gas-phase reaction [Cd(OEt)2]2 → 2 Cd(OEt)2 by ωB97M-V//PBE0-D3(BJ) (remark: not checked against measurements) -> Gibbs energy of reaction at 700 K and 1 bar 31 kJ/mol